hexagonal La2O3 [P-3m1], Al on La's site next to Ge on La's site, in its lowest form at each charge / DD-r²SCAN (remark: depends on the cell's size; its two charges lie on unlike sites or axes; not checked against measurements) / pressure coefficient of the (-1/-3) charge transition level with respect to the valence band edge 56 meV/GPa / pressure coefficient of E_C − ε(-1/-3) -53 meV/GPa
α-quartz O2Si, B–K complex (B_Si–K_i), charge-state-specific ground-state geometry / HSEsol (remark: depends on the cell's size; not checked against measurements) / pressure coefficient of the (+1/0) charge transition level with respect to the valence band edge -67 meV/GPa / pressure coefficient of E_C − ε(+1/0) 171 meV/GPa